Computed values

Calculations on Sr5Cr4O9 (Amm2) with r²SCAN+U yield a cell volume per atom of 14.5 Å³ per atom.

With hybrid DFT (HSE06), we obtain for Cs2PtAt6 (Fm-3m) a computed minimum direct band gap of 0.48 eV.

With DFT (r2SCAN), we obtain for the copper manganese chloride Cu3Mn2Cl10 (C2/m) a cell volume per atom of 20.6 Å³ per atom.

Calculations on PrMn3Te2O12 (P1) with DFT (r2SCAN) yield a cell volume per atom of 12.3 Å³ per atom.